DFT results

## rock-salt RbCl [Fm-3m]
DFT (r2SCAN) results
m.p.: 873.1 K
measured: melting point 990 K (NaCl structure)

## rock salt BaS [Fm-3m], at 1 GPa
DFT (r2SCAN) results
m.p.: 2568 K
measured: BaS (Fm-3m) at ambient pressure: melting point 2227 °C

## α-CsCl [Pm-3m]
DFT (r2SCAN) results
m.p.: 734.3 K
measured: melting point 645 °C

## InBr [Cmcm], at 3 GPa
DFT (r2SCAN) results
m.p.: 609.7 K
measured: InBr (Cmcm) at ambient pressure: melting point 548 K